[r²SCAN with HSE06 band edges] B-Ta2O5 (space group C2/c), interstitial Au, in the growth that favours it most, with chemical potentials relative to the elements of 0 eV for Au (remark: a lower state may be missing; not checked against measurements): E_f(q = +3, EF = E_VBM) = -2.92 eV, E_f(q = +2, EF = E_VBM) = -0.92 eV, E_f(q = +1, EF = E_VBM) = 0.58 eV, formation energy (EF = Eg/2) = 2.95 eV
[RPBE//rev-vdW-DF2] reaction Ti(N(CH3)2)* → Ti* + N(CH3)2* on Si-terminated C49-TiSi2(021) (axes a < c < b) (remark: this method puts whole depositions too far uphill): reaction energy with each species adsorbed separately = 0.68 eV